First-principles data

Calculations on Be on Si's site next to F on C's site in 4H-SiC in P63mc (4H polytype, charge 0, spin 1/2, on the hexagonal site of Si and the quasi-cubic site of C, about C1 symmetry, nucleus: Si with 3 C at 1.83 to 1.85 Å and 1 F at 1.85 Å, 3.45 Å from the atom with the most spin) with r2SCAN on HSE06 geometries (remark: this charge is never the stable one; the isotropic part lacks core polarization) yield an isotropic HFCC of ²⁹Si of -14.1 MHz and a b(²⁹Si) (A∥ = a + 2b) of -5.32 MHz.